With PET-OMat-S (machine-learned potential), we obtain for HfTiNb$_2$Se$_8$ (hafnium titanium niobium selenide) [C2/m] (remark: doubtful: it includes the strain energy of another functional's geometry) a ΔH$_{mix}$ relative to HfNbSe$_4$ (P2/m) and TiNbSe$_4$ (P2/m) of 3.344 meV per atom.